DFT results

cubic PtPb2 in No. 225 was studied in PBEsol (remark: without LO-TO splitting), where its top zone-centre optical mode equals 104 1/cm.
Within r²SCAN+D3(BJ), monoclinic Sr3Al2As4 in No. 15 (+1.5% (100) biaxial strain, out-of-plane dimension fixed) is found to have a calculated smallest valence-to-conduction band gap at the same k-point of 1.601 eV.